Simulation summary

Formula, Case, Functional, Lattice constant (fixed at the monolayer value) [Å]
5-layer stack of BN in Ab Ca Ac Ca Ab stacking, "sites lettered from the bottom, anions in capitals", r²SCAN+rVV10, 2.498